DFT results

Q: What does PBEsol give for the (100) surface of Mg2ScZn (I4/mmm) (4.5 Å film)?
A: The specific surface energy is 1.09 J m-2.